Pt_1 on Al(110) by PBEsol (remark: the same calculation in r2SCAN+rVV10 missed its lab check on barriers; the adatom is metastable, as it's lower once it enters or rearranges the surface) -> adatom migration barrier for hopping in the second most favourable direction 1.761 eV, activation barrier for atomic exchange between the adatom and the surface layer 0.482 eV
Pt (space group Fm-3m), solute element Co at the (111)-oriented free surface, Co adatom attached to the close-packed B-type step (triangular microfacet) of unreconstructed vicinal (332), terrace width 12.8 Å, one Co per 8.3 Å of step by PBEsol -> vertical position with respect to the bulk-terminated step edge (positive upward) -0.29 Å, lateral offset from the unrelaxed step edge toward the lower terrace 2.08 Å, d$_{min}$(Co-Pt) 2.40 Å
CoSi$_{2}$ (space group Fm-3m), one O atom captured by the Co monovacancy, oxygen absorbed from gaseous O$_{2}$ at a site bordered by 2 Si, counting the cost of creating the vacancy by moving one Co to its elemental phase by PBEsol on rescaled r2SCAN geometries (remark: not checked against measurements) -> solution energy without ZPE correction 0.16 eV, ZPE-corrected solution energy (ZPE from r2SCAN) 0.18 eV
bare θ-TaN(0001), ending in Ta, ordered monolayer of the amine C12H27N (R-NH2 → RNH2*, R = dodecyl), 4.48 × 10¹⁴ molecules/cm², 1 per cell by r2SCAN+rVV10 on rev-vdW-DF2 geometries (remark: this kind of calculation missed its lab check; such changes were mostly too negative) -> work function shift ΔΦ on coating -3.05 eV